Calculations on Ga on Zn's site in ZnTe (F-43m) (charge +1) with r2SCAN meta-GGA yield a Ga displacement from the ideal lattice site of 0.00 Å. Calculations on Sc on Si's site in CoSi2 (Fm-3m) (rich limits set by the pure elements or spontaneous vacancies, ignoring other compounds) with PBEsol on r²SCAN geometries (remark: not checked against measurements) yield a heat of solution of bulk scandium at the Co-rich limit of -0.16 eV and a heat of solution of bulk scandium at the Si-rich limit of 0.71 eV.